Computed values

formula, space group, method, remark, formation energy [eV/atom]
trigonal Ta₂Te₃Se, P3̄m1, HSE06+D3(BJ), -, -0.53
rhombohedral Sn₂AlFe₄V, R3̄m, DFT (LDA), doubtful: it includes the strain energy of another functional's geometry, -0.20
Cd2Ga2O5, R3m, SCAN+rVV10, doubtful: it includes the strain energy of another functional's geometry, -1.59
tetragonal Ga₂Fe₂YC, P4/mmm, WC, doubtful: it includes the strain energy of another functional's geometry, -0.41